Co$_{3}$SiU$_{2}$ (P6$_{3}$/mmc, no. 194), under biaxial strain of +3.6% in the (0001) plane, other dimensions fixed
functional: DFT-LDA
electronic DOS in a window of about ±0.4 eV centered on the Fermi energy: 1.783 states/eV per atom
spin polarization around the Fermi energy: 7.13 %
largest on-site spin moment: 0.297 Bohr magnetons